free-standing rock-salt (Fm-3m) MgO(100) slab with 7 cation layers, 3×3 cell, bare, doped with 1 Be for Mg per 79 Å² cell, dopants in the second cation layer by one-shot HSE06 on r2SCAN+rVV10 orbitals and geometries (remark: the same calculation in r2SCAN+rVV10 missed its lab check) -> segregation energy of Be from the film's middle, negative if favorable -0.071 eV per Be